formula  space group  method  remark  top zone-centre optical mode [cm⁻¹]
VPdNi2Ge2  P4mm  HSE  without LO-TO splitting  298